DFT results

Zn₃CdSe₃Te (space group R3m) by optB88-vdW -> calculated energy gap 0.41 eV
Rh₂Ni₃La (space group Cmmm) by r²SCAN -> calculated energy gap 0.00 eV
ZrMgBaSe₄ (space group P4/nbm) by HSE06 -> calculated energy gap 3.32 eV
AuRb₂H₅ (space group I4mm), +1.2% biaxial strain in the (001) plane by HSE06 -> calculated energy gap 2.60 eV
In₂AlCo₅ (space group I4/mmm) by HSE06 -> calculated energy gap 0.00 eV
W₄Zn₃MgO₁₆ (space group P2) by CAM-B3LYP -> calculated energy gap 7.60 eV
Ba2AlNbO6 (space group Fm-3m) by DSH -> calculated energy gap 5.44 eV
ordered Mg₀.₈Zn₀.₂Te (space group R3m) by vdW-DF-cx -> calculated energy gap 1.54 eV
Ga4NSbPAs (space group I-4) by HSE06 -> calculated energy gap 0.68 eV
CsZn2BO3Cl2 (space group R32), -1.5% biaxial strain in the (0001) plane, other dimensions held by GW (G0W0 from HSE06) -> calculated energy gap 6.84 eV
Ti₂Hf₂N₃ (space group I4/mmm) by HSE06 -> calculated energy gap 0.00 eV
V₂Se₂BrCl (space group Pm) by optB88-vdW -> calculated energy gap 0.32 eV